Simulation summary

| Formula | System | Method | Remark | Result |
|---|---|---|---|---|
| the aqueous cleavage of the Hf-O bond of Hf(OH)3-OHf(OH)3 (a cluster model of HfO2) by oxalic acid | 3 further explicit waters, etchant at 1 mol/L, a path on which the metal first binds the new group | r²SCAN-D4/SMD//B3LYP-D4 | this method missed its lab check; in ωB97M-V/SMD it lies below a neighboring minimum, so is no barrier from that side; includes the metal's uptake of water; the metal may hold too few waters; forms with a further bridge, which can be much lower, were left out | Gibbs energy of activation Δ‡G for TS1 measured from the isolated reactants (formation of the Hf-O bond, 25 °C) -104.5 kJ/mol |
| the aqueous cleavage of the Si-N bond of SiF3-NHSi(CH3)3 (a cluster model of SiCN) by HF with H3O⁺ | 3 further explicit waters, etchant at 1 mol/L, its parts already together, associative path | PBE0-D3(BJ)/SMD//B3LYP-D4 | this method missed its lab check; no saddle was found, so a constrained structure stands in for it | Gibbs free energy difference ΔG at 25 °C of transition state 1 (Si-F formation accompanied by H transfer) with respect to the sum of the isolated reactants 42.7 kJ/mol |
| silicon nitride Si-N scission by OH⁻ with N(CH3)4⁺ (aqueous, cluster model Si(NHSiH3)F2-NHSiH3) | explicit solvation by 3 extra waters, 1 molar etchant in preassociated form, associative channel | ωB97M-V/C-PCM//B3LYP-D4 | this method missed its lab check; in ωB97M-V/SMD it lies below a neighboring minimum, so is no barrier from that side; the vibrations don't confirm a saddle | Gibbs free energy difference ΔG at 25 °C of transition state 1 (Si-O formation accompanied by H transfer) with respect to the sum of the isolated reactants 17.4 kJ/mol |
| aqueous cleavage of the Ge-O bond of GeH2(GeH3)-OH (a cluster model of germanium) by water | extra explicit H2O: 3, medium: pure water, mechanism: associative | ωB97M-V/C-PCM//B3LYP-D4 | this method missed its lab check; in ωB97M-V/SMD it lies below a neighboring minimum, so is no barrier from that side | free energy of activation from the separated reactants to the first transition state at 25 °C (Ge–O bond formation with 2 hydrogen transfers) 102.7 kJ/mol; G(TS2) − ΣG(isolated reactants) for Ge–O bond breaking with 2 H transfers at 25 °C 103.2 kJ/mol |
| wet-etch step in which liquid water breaks the Si-H bond of the silicon model cluster SiH(SiH3)F-H | extra explicit H2O: 3, medium: pure water, mechanism: associative | DLPNO-CCSD(T)/CBS//B3LYP-D4 plus ωB97M-V/SMD solvation | this method missed its lab check; in ωB97M-V/SMD it lies below a neighboring minimum, so is no barrier from that side | free energy of activation from the separated reactants to the first transition state at 25 °C (Si–O bond formation with 2 hydrogen transfers) 81.4 kJ/mol |
| aqueous oxidation of the Si-Sb bond of SiH2(OH)-SbH2 (a cluster model of antimony-doped silicon) by peracetic acid | stepwise oxidation mechanism, 3 additional explicit waters, etchant concentration 1 mol/L | LC-ωPBE-D3(BJ)/SMD//B3LYP-D4 | this method missed its lab check; in ωB97M-V/SMD it lies below a neighboring minimum, so is no barrier from that side | Gibbs free energy difference ΔG at 25 °C of transition state 1 (Si-O formation accompanied by H transfer) with respect to the sum of the isolated reactants 74.2 kJ/mol |
| wet-chemical oxidation of the Si-C bond in a SiOCH low-k dielectric (Si(OSiH3)2(OH)-CH3 cluster) by aqueous H2O2 | stepwise oxidation mechanism, 3 additional explicit waters, etchant concentration 1 mol/L | r²SCAN-D4/SMD//B3LYP-D4 | this method missed its lab check; in ωB97M-V/SMD it lies below a neighboring minimum, so is no barrier from that side | free energy of activation from the separated reactants to the first transition state at 25 °C (Si–O bond formation with 2 hydrogen transfers) 79.2 kJ/mol |
| Si–Ge bond scission in aqueous SiH(OH)2-GeH3, a molecular model of SiGe, by H2O with the aid of H3PO4 | 3 additional explicit water molecules, 1 M etchant, associative mechanism | ωB97M-V/C-PCM//B3LYP-D4 | this method missed its lab check; in ωB97M-V/SMD it lies below a neighboring minimum, so is no barrier from that side | Gibbs free energy difference ΔG at 25 °C of transition state 1 (Si-O formation accompanied by H transfer) with respect to the sum of the isolated reactants 82.5 kJ/mol; G_rel of the 3rd TS (H transfer, T = 25 °C, zero at separated reactants) 55.1 kJ/mol |
| combined attack of HF(aq) and H3O⁺(aq) that cleaves the Si–N bond in silicon nitride modeled as the cluster Si(NH2)F2-NH2 | explicit solvation by 3 extra waters, 1 molar etchant in preassociated form, associative channel | PBE0-D3(BJ)/SMD//B3LYP-D4 | this method missed its lab check | Gibbs free energy difference ΔG at 25 °C of transition state 1 (Si-F formation accompanied by H transfer) with respect to the sum of the isolated reactants 16.4 kJ/mol |
| aqueous Si(OSiH3)F2-OSiH3 + F⁻ reaction (Si–O cleavage, SiO2 cluster model) | 2 additional explicit water molecules, 1 M etchant, associative mechanism | PBE0-D3(BJ)/SMD//B3LYP-D4 | this method missed its lab check; no saddle was found, so a constrained structure stands in for it; in ωB97M-V/SMD it lies below a neighboring minimum, so is no barrier from that side | Gibbs energy of activation Δ‡G for TS1 measured from the isolated reactants (formation of the Si-F bond, 25 °C) 34.9 kJ/mol |
| the aqueous cleavage of the Si-H bond of Si(SiH3)2(OH)-H (a cluster model of silicon) by OH⁻ | 3 further explicit waters, etchant at 1 mol/L, associative path | r²SCAN-D4/SMD//B3LYP-D4 | this method missed its lab check; no saddle was found, so a constrained structure stands in for it | Gibbs energy of activation Δ‡G for TS1 measured from the isolated reactants (formation of the Si-O bond, 25 °C) 28.1 kJ/mol; G_rel(TS2) at 25 °C (Si–H bond rupture, isolated reactants = 0) 32.3 kJ/mol |
| breaking of the Si-O bond of SiF2-O by H3PO4 under aqueous conditions in strained SiO2 modeled as the cyclic cluster SiF2O(SiH2O) | 3 additional explicit water molecules, 1 M etchant, associative mechanism | ωB97M-V/C-PCM//B3LYP-D4 | this method missed its lab check; no saddle was found, so a constrained structure stands in for it | Gibbs energy of activation Δ‡G for TS1 measured from the isolated reactants (formation of the Si-O bond, 25 °C) 35.0 kJ/mol |
| oxidation of the Ga–P bond in the GaP cluster model GaCl2(H2O)-PH2 by H2O2 in aqueous solution | stepwise oxidation mechanism, 3 additional explicit waters, etchant concentration 1 mol/L | r²SCAN-D4/SMD//B3LYP-D4 | this method missed its lab check; includes the metal's uptake of water; the metal may hold too few waters | ΔG‡ of the first step (H transfer) measured from the separated reactants at 25 °C 41.6 kJ/mol; Gibbs energy of the first intermediate relative to the separated reactants, with the bond whole and no new group other than water on the metal, 25 °C 8.1 kJ/mol; TS2 free energy at 25 °C referenced to infinitely separated reactants (Ga-O bond forming, 3 H transfers) 40.3 kJ/mol; G_rel of intermediate 2 after coordination of a new non-water ligand to the metal and before bond cleavage (25 °C, reference: separated reactants) 6.0 kJ/mol; relative free energy of the third TS with respect to the separated reactants, P-O forms, Ga-P breaks, O-O breaks and H transfers, 25 °C 36.6 kJ/mol |
| Si–H bond oxidation in SiF3-H by aqueous ClO⁻ | stepwise oxidation mechanism, 3 additional explicit waters, etchant concentration 1 mol/L | ωB97M-V/SMD//B3LYP-D4 | this method missed its lab check; no saddle was found, so a constrained structure stands in for it | Gibbs energy of activation Δ‡G for TS1 measured from the isolated reactants (formation of the Si-O bond, 25 °C) 29.7 kJ/mol |
| aqueous cleavage of the Si-H bond of Si-H at a corner of a ten-atom cage cut from silicon and capped with H, as on a (111) face (a cluster model of silicon) by F⁻ with NH4⁺ | explicit solvation by 3 extra waters, 1 molar etchant in preassociated form, associative channel | PBE0-D3(BJ)/SMD//B3LYP-D4 | this method missed its lab check; no saddle was found, so a constrained structure stands in for it; in ωB97M-V/SMD it lies below a neighboring minimum, so is no barrier from that side | Gibbs energy of activation Δ‡G for TS1 measured from the isolated reactants (formation of the Si-F bond, 25 °C) 61.3 kJ/mol |